## CuO (space group P42/mmc), (101) surface, 12.6 Å film
DFT (r2SCAN) results
work function Φ: 5.5 eV
experiment: CuO (C2/c): work function 5.34 eV (photoelectric threshold of semiconductor, surface possibly not fully clean)